Calculated properties

formula  system  functional  remark  surface-normal component of the infrared intensity per cell [km/mol]
α-cristobalite SiO2(101) with 4.9 NH2 per nm²  band of the antisymmetric N-H stretch of weakly hydrogen-bonded NH2 bonded to Si (2 modes per cell) at the reacting site after the step N-H* + HfCl4 → N-HfCl3* + HCl, 1.6 nm² cell  HSE06-D3(BJ)  not checked against measurements; one of several forms of this termination; the product may have lower forms  11